Calculated properties

r²SCAN+rVV10 gives amorphous Ta73Si27 oxide (remark: a learned potential made the glass) a density of 5.878 g/cm³, a Young's modulus of 70.3 GPa, a mean coordination of the cations of 5.01, a mean bond length of 1.871 Å and a formation energy of -2.98 eV/atom. r2SCAN predicts that non-crystalline ITO (Sn:In = 72:28) (remark: a learned potential made the glass) has a static dielectric constant of 16.3. r²SCAN with HSE06's shift gives non-crystalline SiCN (atomic ratio Si:C:N = 68:17:15, density 2.646 g/cm³) (remark: a learned potential made the glass; this method failed a lab check: refractive index) a refractive index at 633 nm of 3.598. r²SCAN with HSE06's shift gives non-crystalline SiZrBON (28 at.% Si, 6.6 at.% Zr, 1.8 at.% B, 47.1 at.% O and 16.5 at.% N) (remark: a learned potential made the glass) a theoretical Tauc gap of 4.33 eV and a refractive index at 633 nm of 1.747. r2SCAN gives non-crystalline IGZO (Zn:Ga:In = 60:28:12) (remark: a learned potential made the glass) a static dielectric constant of 13.3. r²SCAN with HSE06's shift gives non-crystalline niobium lanthanum oxide (La/(Nb+La) = 0.22) (remark: a learned potential made the glass) a theoretical Tauc gap of 4.21 eV and a refractive index at 633 nm of 2.190. r2SCAN gives amorphous Si43N27C21H9 at 2.811 g/cm³ (remark: a learned potential made the glass) a static dielectric constant of 9.77. HSE06 predicts that non-crystalline Ge–As–Te–Se (11.5 at.% Ge, 47 at.% As, 12 at.% Te and 29.5 at.% Se) (remark: a learned potential made the glass) has a theoretical gap without tail states of 1.77 eV.